Computed values

## Al1 Cu4 In3 O8 (P2/m), ε_[001] = +1%, uniaxial
PET-OMAD-S (machine-learned potential) results
strain energy E$_s$: 0.957 meV atom⁻¹
uniaxial tensile stress (negative in compression): 2.449 GPa